DFT results

Mo–O bond cleavage in MoO2(OH)-OMoO2OH (a cluster model of MoO3) by HF together with H3O⁺ in aqueous solution, extra explicit H2O: 3, etchant: 1 mol/L, preassociated, pathway: metal binds incoming ligand first / ωB97M-V/SMD//B3LYP-D4 (remark: this method missed its lab check; no saddle was found, so a constrained structure stands in for it; includes the metal's uptake of water; the metal may hold too few waters; forms with a further bridge, which can be much lower, were left out) / electronic energy of the third transition state relative to the separated reactants (Mo-O breaks): -74.5 kJ/mol